Computed values

| compound | symmetry | system | method | remark | result |
|---|---|---|---|---|---|
| CdInGaGeN4 | Pc | - | r²SCANh | without LO-TO splitting | top optical phonon 757 cm-1 |
| Mg6Be24Se25S5 | P-4m2 | (102) surface | r²SCAN+rVV10 | may be polar | surface energy 0.79 J/m2 |